Calculated properties

Within r²SCAN ΔSCF on r²SCAN+rVV10 geometries, a surface Ru atom (bonded to H and 9 Ru; 1.2 Å below the adsorbate-free surface's top heavy atom; one of 2 alike) beside intact adsorbed Hf(MeCp)2Me(OMe) on (2×2)-O/Ru(0001) (0.25 ML, hcp hollow) (adsorbate coverage of 0.57 per nm²) (remark: its lab check passed, but had no case like this; at best metastable, as a reacted form is lower) is found to have a core-level Ru 3d5/2 binding energy (from the Fermi level, calibrated to one measured line) of 279.52 eV, a core-level Ru 3d5/2 binding-energy shift (relative to the substrate's own line) of -0.47 eV, an initial-state part of the Ru 3d5/2 shift (relative to the substrate's own line) of -0.42 eV and a final-state (screening) part of the Ru 3d5/2 shift (relative to the substrate's own line) of -0.05 eV.